crystal & space group & case & functional & calculated energy gap [eV] \\
\hline
Ba2TiSnO6 & P4/mmm & at 5 GPa & TPSS & 2.01 \\